Computed values

DFT-PBEsol predicts that BSb (F-43m) has an orientationally averaged effective hole mass (harmonic average) of 0.206 m0.
DFT-PBE predicts that InAlN2 (Pna21) (+2% uniaxial strain along [010], other dimensions held) has an orientationally averaged effective hole mass (harmonic average) of 0.491 m0, an E_strained − E_unstrained of 4.124 meV atom⁻¹ and a uniaxial stress (+ tensile, − compressive) of 5.188 GPa.
DFT (LDA) predicts that Ge9Si (R3m, #160) (remark: doubtful: the gap is so narrow that the bands may be inverted) has an orientationally averaged effective hole mass (harmonic average) of 0.041 m0.
DFT-PBE gives In3AlO6 (R3, #146) (remark: doubtful) an orientationally averaged effective hole mass (harmonic average) of 2.643 m0.
DFT-PBEsol gives elpasolite Cs2NaYCl6 (remark: doubtful) an orientationally averaged effective hole mass (harmonic average) of 1.730 m0.
PBEsol+D3(BJ) gives BeMg3Hg3S7 (R3m, #160) an orientationally averaged effective hole mass (harmonic average) of 0.361 m0.
DFT-PBE predicts that CsSrBr3 (P1, #1) (at 2 GPa) (remark: doubtful) has an orientationally averaged effective hole mass (harmonic average) of 1.540 m0.
DFT (r2SCAN) gives Li2TaNbO6 (Fm-3m, #225) (at 5 GPa) (remark: doubtful) an orientationally averaged effective hole mass (harmonic average) of 1.582 m0.
DFT-PBEsol predicts that Pb3ZrTi2O9 (Pmm2, #25) (+0.5% biaxial strain in the (001) plane) (remark: doubtful) has an orientationally averaged effective hole mass (harmonic average) of 0.513 m0.
r²SCAN+rVV10 gives Pb4S2SeTe (Pm) an orientationally averaged effective hole mass (harmonic average) of 0.203 m0.
TPSS gives Zn10SSe8Te (Cm, #8) (remark: doubtful) an orientationally averaged effective hole mass (harmonic average) of 0.308 m0.
PBE+D3(BJ) gives I-AuBr (+1.5% biaxial strain in the (001) plane) an orientationally averaged effective hole mass (harmonic average) of 0.447 m0, an E_strained − E_unstrained of 0.703 meV atom⁻¹ and a mean in-plane normal stress in the tension-positive convention of 0.304 GPa.
DFT-PBEsol predicts that Sr2AlSbO6 (Fm-3m, #225) (+2.25% uniaxial strain along [110]) has an orientationally averaged effective hole mass (harmonic average) of 0.971 m0.
DFT-PBE gives AgCu5I6 (Pm, #6) (+1.5% uniaxial strain along [010]) an orientationally averaged effective hole mass (harmonic average) of 0.438 m0, an E_strained − E_unstrained of 0.726 meV atom⁻¹ and a uniaxial stress (+ tensile, − compressive) of 0.542 GPa.
DFT (LDA) gives Hf3Si3N8 (Pm, #6) (remark: doubtful) an orientationally averaged effective hole mass (harmonic average) of 1.986 m0.
optB88-vdW predicts that SnGeSi2O8 (Imm2, #44) (+1.5% uniaxial strain along [010]) has an orientationally averaged effective hole mass (harmonic average) of 1.523 m0, an E_strained − E_unstrained of 2.418 meV atom⁻¹ and a uniaxial stress (+ tensile, − compressive) of 5.247 GPa.